TiMoIrO9 (space group #99) by r²SCAN → unit-cell parameter a 3.751 Å, lattice parameter c 11.77 Å, density ρ 4.813 g/cc, mean nearest-neighbor separation 1.839 Å